First-principles data

When CuAl₂AsSe₂ (space group I-4m2) is calculated with HSE06, the computed minimum vertical gap between the valence and conduction bands is 1.83 eV.